zinc blende gallium(III) arsenide (F4̄3m, #216), oxygen substituting for arsenic paired with boron substituting for gallium (O_As–B_Ga), charge 0, spin 1/2, about C3v symmetry, nucleus: Ga with 4 As at 2.46 Å, 7.62 Å from the atom with the most spin, mean of 3 alike by HSE06 hybrid DFT (remark: this charge is never the stable one; the isotropic part lacks core polarization) => A_iso(⁶⁹Ga) 25.2 MHz, dipolar hyperfine coupling T(⁶⁹Ga) (A∥ = A_iso + 2T) 1.06 MHz
wurtzite gallium(III) nitride, gallium vacancy paired with manganese substituting for gallium (V_Ga–Mn_Ga), charge -2, spin 3/2, about Cs symmetry, nucleus: Ga with 4 N at 1.94 to 1.95 Å, 3.2 Å from the atom with the most spin, mean of 2 alike, the lower in isotropic coupling's size of 2 such by DD-PBE0 on HSE06 geometries (remark: may be spin-contaminated; the isotropic part lacks core polarization) => A_iso(⁶⁹Ga) 14.2 MHz, dipolar hyperfine coupling T(⁶⁹Ga) (A∥ = A_iso + 2T) 0.96 MHz
beta-gallia (C2/m, #12), lithium substituting for gallium paired with aluminum substituting for gallium (Li_Ga–Al_Ga), charge 0, spin 1, on the Ga site with 4 O at a mean 1.84 Å and the Ga site with 6 O at a mean 2.00 Å, about C1 symmetry, nucleus: Ga with 4 O at 1.81 to 1.89 Å, 1.89 Å from the atom with the most spin by r2SCAN on HSE06 geometries (remark: the isotropic part lacks core polarization; in a test radical the isotropic part was over 25% off the all-electron value) => A_iso(⁶⁹Ga) -40.9 MHz, dipolar hyperfine coupling T(⁶⁹Ga) (A∥ = A_iso + 2T) 0.69 MHz
zinc blende gallium(III) phosphide, chromium substituting for gallium (Cr_Ga), charge -2, spin 5/2, about Td symmetry, nucleus: Ga with 4 P at 2.36 to 2.37 Å, 5.44 Å from the atom with the most spin, mean of 6 alike by HSE06 hybrid DFT (remark: the isotropic part lacks core polarization) => A_iso(⁶⁹Ga) 1.03 MHz, dipolar hyperfine coupling T(⁶⁹Ga) (A∥ = A_iso + 2T) 0.10 MHz